Calculated properties

1. MoS2, sheet, biaxially strained in plane by +2.4%: GGA-PBEsol electron effective mass 0.39 m_0